Calculated properties

TaNi2Al (P4/mmm) by AM05 -> calculated energy gap 0.00 eV [expt.: TaNi2Al (Heusler, Fm-3m): band gap = 0 eV (a metal, no gap)]
Ta3Nb4 (I4/mmm, tetragonal), -2.4% biaxial strain parallel to (001), zero out-of-plane strain by WC -> calculated energy gap 0.00 eV